compound; space group; system; experiment; method; calculated band-gap energy [eV]
BSb; P4/nmm; -; -; LDA; 0.0
cubic BaTiO3; Pm-3m; +0.75% shear strain between [110] and [001]; unstrained BaTiO3 (Pm-3m): band gap = 3.41 eV (thermal gap from high-temperature equilibrium conductivity (above 600 C), conductivity minimum vs PO2); GW (G0W0@PBE); 3.0
zincblende zinc(II) sulfide; F-43m; -0.75% [111] uniaxial strain; unstrained ZnS (zincblende, F-43m): band gap = 3.66 eV (300 K); GGA-PBEsol; 2.1
HfRhGe; P-62m; -2% (0001) biaxial strain; -; SCAN; 0.0
Cd5SSe4; R3m; -; -; rSCAN; 1.0
CsBaI3; Pnma; -0.75% [001] uniaxial strain; -; HSE06@PBE; 4.7
alpha-titanium aluminium carbide 312; -; -; band gap = 0 eV (MAX phase, a metal, no gap); LAK; 0.0
hafnium germanate; P-4m2; -; -; revPBE; 1.1
TaW2SnSe3S5; P3m1; +2.4% (0001) biaxial strain; -; PBE+D3(BJ); 0.0
sodium indate; P4mm; -; NaInO2 (layered structure): band gap = 3.9 eV; GGA-PBEsol; 0.0
Pt4Se5Te3; P3m1; +3% uniaxial strain along [1-100]; -; PBE+D3(BJ); 0.0
RhPd; P4/mmm; -3.6% [110] uniaxial strain; -; rVV10; 0.0
AuInB2C2; P-3m1; at 3 GPa; -; GGA-PBE; 0.0
CdSn2MgO4; P4mm; -; -; rev-vdW-DF2; 0.4
In4Se3S; P-6m2; -; -; HSE; 1.3
BaSrZrSnO6; F-43m; -; -; HSE; 6.5